DFT results

Calculations on LaLuTa2O8 (space group C2) with HSE yield a ρ of 8.680 g/cm3, an average nearest-neighbour interatomic distance of 1.967 Å, a unit-cell edge length a of 7.063 Å, a cell length b of 11.15 Å, a length of lattice vector c of 5.086 Å and a conventional unit cell angle β of 129.8 deg. With r²SCAN, we obtain for RbKS (space group P4_2/mmc) a ρ of 2.364 g/cm3, an average nearest-neighbour interatomic distance of 3.294 Å, a unit-cell edge length a of 5.380 Å, a length of lattice vector c of 7.602 Å and an average of the 8 shortest interatomic distances from the S site of 3.294 Å. Calculations on ordered Mg0.5Zn0.5Hf1.25Zr0.75 (space group Imm2) with GGA-PBEsol yield a ρ of 8.983 g/cm3, an average nearest-neighbour interatomic distance of 2.974 Å, a unit-cell edge length a of 4.457 Å, a cell length b of 4.460 Å, a length of lattice vector c of 25.02 Å and a mean Zr–neighbor distance (12 nearest neighbors) of 3.073 Å. Calculations on Hf4CN3 (space group Cmmm) with r²SCAN yield a ρ of 13.60 g/cm3, an average nearest-neighbour interatomic distance of 2.260 Å, a unit-cell edge length a of 6.426 Å, a cell length b of 9.082 Å, a length of lattice vector c of 3.214 Å and an average of the 6 shortest interatomic distances from the Hf site of 2.272 Å. Calculations on Rb2NaAsCl6 (space group Fm-3m) with HSE yield a ρ of 2.799 g/cm3, an average nearest-neighbour interatomic distance of 2.752 Å, a unit-cell edge length a of 10.46 Å and an average of the 6 shortest interatomic distances from the As site of 2.482 Å. With r²SCAN, we obtain for Sc2IrCu (space group Fm-3m) (+2.4% equibiaxial strain in (110)) a ρ of 8.373 g/cm3, an average nearest-neighbour interatomic distance of 2.769 Å, a minimum distance from Sc to its nearest neighbors of 2.766 Å, a longest Sc–X distance (X = first-shell neighbor) of 2.862 Å and an out-of-plane strain normal to (110) of -2.243 %. With r2SCAN+D3(BJ), we obtain for BaSrTeBr2 (space group P2/m) a ρ of 4.321 g/cm3, an average nearest-neighbour interatomic distance of 3.154 Å, a unit-cell edge length a of 8.325 Å, a cell length b of 4.770 Å, a length of lattice vector c of 10.35 Å and a conventional unit cell angle β of 106.7 deg. With r²SCAN, we obtain for Ag2GeSSe2 (space group Imm2) a ρ of 5.443 g/cm3, an average nearest-neighbour interatomic distance of 2.399 Å, a unit-cell edge length a of 3.902 Å, a cell length b of 12.10 Å, a length of lattice vector c of 6.181 Å and an average of the 4 shortest interatomic distances from the Ag site of 2.619 Å. With r²SCAN, we obtain for Zr6MoSn (space group Pm-3) a ρ of 7.323 g/cm3, an average nearest-neighbour interatomic distance of 2.820 Å, a unit-cell edge length a of 5.570 Å and an average of the 14 shortest interatomic distances from the Zr site of 3.237 Å. With r²SCAN, we obtain for CaYPd2 (space group P4/mmm) a ρ of 6.540 g/cm3, an average nearest-neighbour interatomic distance of 3.003 Å, a unit-cell edge length a of 3.512 Å, a length of lattice vector c of 7.037 Å and an average of the 14 shortest interatomic distances from the Pd site of 3.247 Å. Calculations on MgAt2 (space group P4_2/nmc) with HSE06+D3 yield a ρ of 5.498 g/cm3, an average nearest-neighbour interatomic distance of 2.834 Å, a unit-cell edge length a of 4.435 Å, a length of lattice vector c of 13.64 Å and an average of the 4 shortest interatomic distances from the Mg site of 2.834 Å. With r²SCAN, we obtain for AuIn2 (space group P4/mmm) a ρ of 10.19 g/cm3, an average nearest-neighbour interatomic distance of 2.887 Å, a unit-cell edge length a of 3.303 Å, a length of lattice vector c of 6.372 Å and an average of the 12 shortest interatomic distances from the Au site of 3.047 Å. Experimentally, AuIn2 (Fm-3m) has a density of 10.3 g/cm³. Calculations on SbPSSe2 (space group Cm) with rVV10 yield a ρ of 4.420 g/cm3, an average nearest-neighbour interatomic distance of 2.466 Å, a unit-cell edge length a of 13.82 Å, a cell length b of 3.822 Å, a length of lattice vector c of 9.841 Å and a conventional unit cell angle β of 97.79 deg. With r²SCAN, we obtain for Cu2CdSnSTe3 (space group Cm) a ρ of 5.780 g/cm3, an average nearest-neighbour interatomic distance of 2.471 Å, a unit-cell edge length a of 8.594 Å, a cell length b of 8.616 Å, a length of lattice vector c of 7.340 Å and a conventional unit cell angle β of 125.2 deg. With r²SCAN, we obtain for barium hexafluoropalladate (space group Fm-3m) a ρ of 3.314 g/cm3, an average nearest-neighbour interatomic distance of 1.993 Å, a unit-cell edge length a of 8.950 Å and an average of the 6 shortest interatomic distances from the Ba site of 2.564 Å. Calculations on CdBr3 (space group C2) with GGA-PBEsol yield a ρ of 4.115 g/cm3, an average nearest-neighbour interatomic distance of 2.578 Å, a unit-cell edge length a of 12.09 Å, a cell length b of 6.330 Å, a length of lattice vector c of 8.845 Å and a conventional unit cell angle β of 122.8 deg.